Simulation summary

According to optB88-vdW//rev-vdW-DF2, the elementary step CH$_3$CH(CH$_3$)C(CH$_3$)CH$_3$* + * → CH$_3$C(CH$_3$)C(CH$_3$)CH$_3$* + H* on RuAl(100) with Al termination (remark: the same calculation in rev-vdW-DF2 missed its lab check) has an activation barrier from the adsorbed reactant of 0.98 eV.